- magnesium indium sulfide (Fd$\bar{3}$m), sulfur-on-indium antisite: r2SCAN with HSE06 band edges (remark: further charges may be stable) number of singly occupied orbitals in the +1 charge state 0.00, number of singly occupied orbitals in the 0 charge state 1, number of singly occupied orbitals in the -1 charge state 0.00, number of singly occupied orbitals in the -3 charge state 0.00